Simulation summary

Compound  Space group  System  Method  Remark  Result
the reaction SiH2OH* → SiH2* + OH* on Mo(321)  -  -  rev-vdW-DF2  not checked against measurements  reaction energy (each species adsorbed separately) -0.65 eV
aqueous conversion of [TaCl2(OH)3(H2O)] (octahedral, singlet) to [TaOCl2(OH)(H2O)2] (octahedral, singlet)  -  equation balanced using liquid H2O  ωB97M-V/SMD//B3LYP-D4 with 12 explicit outer waters and a learned potential's vibrations  not checked against measurements; unsure by about 10 kJ/mol  standard Gibbs energy change at 25 °C 5.0 kJ/mol
S-substitutional As in freestanding ML 2H-WS₂  -  -  r²SCAN+rVV10  not checked against measurements  formation energy when neutral (from solid As and α-S) 2.37 eV
fluorine substituting for oxygen in amorphous indium gallium zinc oxide (In:Ga:Zn = 1:1:4)  -  site: O, original first shell: 3 Zn at 1.91/1.95/1.96 Å + 1 In at 2.18 Å  DFT (r2SCAN)  a learned potential made the glass; not checked against measurements; one site in one model  reaction energy of filling the O vacancy (negative if favourable) (from ½F2, charge 0 when empty and +1 when filled, Fermi level at the conduction band minimum) -4.85 eV; reaction energy of filling the O vacancy (negative if favourable) (from ½F2, charge +2 when empty and +1 when filled, Fermi level at the conduction band minimum) -4.69 eV
isolated system of one neutral strontium atom and one neutral hafnium atom  -  lowest state found, E(AB) − E(A) − E(B)  scalar-relativistic ωB97M-V  not checked against measurements  interaction energy (0.35 Å apart) 9277.7 eV; interaction energy (0.4 Å apart) 6350.9 eV; interaction energy (0.45 Å apart) 4480.2 eV; interaction energy (0.5 Å apart) 3202.7 eV; interaction energy (0.6 Å apart) 1673.4 eV; interaction energy (0.7 Å apart) 944.5 eV
the gas-phase reaction NHBr2 → NBr2 + H  -  -  a collision-limit estimate on r²SCAN-D4//PBE0-D3(BJ)  not checked against measurements  log10 of an upper bound on the high-pressure rate constant in s⁻¹ (200 °C) -18.7; log10 of an upper bound on the high-pressure rate constant in s⁻¹ (300 °C) -12.5; log10 of an upper bound on the high-pressure rate constant in s⁻¹ (400 °C) -8.2
C  #227  under (111)[112̄] shear, all other stress components relaxed  DFT (r2SCAN)  -  strain normal to the plane (at 21% shear strain) 1.6 %; strain normal to the plane (at 24.5% shear strain) 2.0 %; strain normal to the plane (at 28% shear strain) 2.5 %; strain normal to the plane (at 31.5% shear strain) 2.9 %; strain normal to the plane (at 33.2% shear strain) 3.0 %
ScGe  Cmcm  averaged over orientations, single crystal with fully diffuse surfaces  RPBE + a Boltzmann size-effect model  not checked against measurements; its bulk resistivity comes from a calculation that missed its lab check  thin-film resistivity at 295 K (5 nm thick) 71.5 μΩ cm; thin-film resistivity at 295 K (10 nm thick) 54.7 μΩ cm; thin-film resistivity at 295 K (20 nm thick) 46.1 μΩ cm; thin-film resistivity at 295 K (50 nm thick) 41.3 μΩ cm
Sc- and Nb-codoped o-ZrO₂ (Pca2₁), Sc at 12.5% and Nb at 12.5% of the cation sublattice  -  zero external stress, random alloy modelled by one Zr₂₄Sc₄Nb₄O₆₄ SQS  DFT (LDA)  not checked against measurements  Hill bulk modulus 214 GPa; Hill shear modulus 107 GPa
GeAsSe  Pnna  interstitial Cl  r²SCAN+rVV10 with HSE06 band edges  a lower state may be missing  transition level above valence band (+1/-1) 1.33 eV; transition level below conduction band (+1/-1) 0.94 eV
isolated system of one neutral technetium atom and one neutral osmium atom  -  lowest state found, E(AB) − E(A) − E(B)  scalar-relativistic Hartree-Fock  not checked against measurements  interaction energy (0.8 Å apart) 662.1 eV; interaction energy (0.9 Å apart) 390.9 eV; interaction energy (1 Å apart) 233.9 eV
aqueous oxidation of the Si-H bond of Si(OSiH3)(SiH3)(OH)-H (a cluster model of silicon with oxygen) by HO2⁻  -  3 additional explicit water molecules, 1 M etchant, stepwise oxidation  ωB97M-V/SMD//B3LYP-D4  this method missed its lab check; probably too high, as this functional overestimates saddles with a long O-O bond  Gibbs energy of the second transition state relative to the separated reactants (H-O forms, Si-H breaks and O-O breaks, 25 °C) 42.9 kJ/mol
Nb₇B₆C₃  #65  DFT-r2SCAN optimised structure, a0 < c0 < b0  LAK  -  ballistic conductance per area (across the (111) plane) 0.334 ×10¹⁵ S/m²
OH-terminated amorphous SiO₂ (4.1 OH nm⁻²)  -  reaction O-H* + SiH3(NSi2H6) → O-SiH3* + disilazane, supercell area 1.45 nm², p_gas = 10 Pa  transition-state theory on HSE06-D3(BJ)//r²SCAN+rVV10  r2SCAN+rVV10 missed its lab check on sticking probabilities; one patch of a glass that a learned potential made; the slab has a lower form  log10 of the net rate per site in s⁻¹, ignoring competing reactions (150 °C) -0.3; log10 of the net rate per site in s⁻¹, ignoring competing reactions (250 °C) -0.7; log10 of the net rate per site in s⁻¹, ignoring competing reactions (350 °C) -0.9; log10 of the net rate per site in s⁻¹, ignoring competing reactions (450 °C) -1.0
Si  #227  Sb substituting for Si at an undissociated 60° dislocation, Burgers vector 1/2⟨110⟩, line along ⟨110⟩, glide plane (111), core structure: glide set, with a 5/7 ring and its core atoms paired along the line, one defect per 15.4 Å of line  HSE06 on r²SCAN geometries  the same calculation in r2SCAN missed its lab check  binding energy to the dislocation (positive if they attract, Fermi level 0.23 eV above the valence band) 0.47 eV; binding energy to the dislocation (positive if they attract, Fermi level 0.73 eV above the valence band) 0.47 eV
interstitial O in amorphous In-Ga-Zn oxide (In:Ga:Zn = 2:1:2)  -  charge -1, with O bonded to In at 2.14 Å, In at 2.26 Å, In at 2.30 Å, In at 2.60 Å  DFT (r2SCAN)  a learned potential made the glass  Bader charge of that O -1.10 e